DFT results

Calculations on hexagonal LaPdGa [No. 187] with HSE12s yield a DOS near E_F (about ±0.4 eV) of 0.636 states/eV per atom.
With r2SCAN+D3(BJ), we obtain for triclinic Mg5SbZn3S9 [No. 1] (middle impurity pair) (remark: doubtful: it includes the strain energy of another functional's geometry) a defect pairing energy (negative when pairing is favourable) of -0.213 eV.
Calculations on a sheet of CaI2 (calcium diiodide) with HSE06 yield a unit-cell edge length a of 4.536 Å and a vertical height h between the lowest and highest atoms of 3.502 Å.
With PBEsol, we obtain for substitutional In on the Co site in full-Heusler MnCo2Ge (1/16 substitution) a DOS near E_F (about ±0.4 eV) of 0.430 states/eV per atom, a net spin magnetization integrated over the cell of 40 Bohr magnetons and a maximum atom-resolved spin moment of 3.054 Bohr magnetons.
With PBEsol, we obtain for SnSi2Ge3 [C2/m] a lowest zone-center optical phonon frequency (negative if imaginary) of 54.38 cm-1.
With PBEsol, we obtain for substitutional Ni on the Fe site in orthorhombic FeCoPt2 [No. 65] (1/8 substitution) a DOS near E_F (about ±0.4 eV) of 0.989 states/eV per atom, a spin polarisation of the electronic states near the Fermi level of -49.33 %, a net spin magnetization integrated over the cell of 42.64 Bohr magnetons and a maximum atom-resolved spin moment of 3.045 Bohr magnetons.
Calculations on the (100) surface of YFe2GeP [I4mm] (5.8 Å film) with HSE06 (remark: doubtful: it includes the strain energy of another functional's geometry) yield a surface formation energy of 0.92 J/m2.
Calculations on the (100) surface of tetragonal CaAl2Te4 [No. 125] (4.0-Å-thick slab) with HSE03 yield an ionization potential (IP) of 5.88 eV.
Calculations on LaRhAl2 [Cmcm] with PBEsol yield a Debye temperature from elastic constants of 304.2 K.
Calculations on the (001) surface of orthorhombic VCr [No. 74] (8.3-Å-thick slab) with r2SCAN yield a work function Φ of 4.98 eV.
Calculations on the (11-20) surface of trigonal PbSn2S3 [No. 164] (8.2-Å-thick slab) with LDA yield a calculated min. direct gap of 0.927 eV.
With rVV10, we obtain for a sheet of monoclinic Hf3Zr2Se10 [No. 12] (2-layer stack) a conduction band minimum below the vacuum level of 5.21 eV.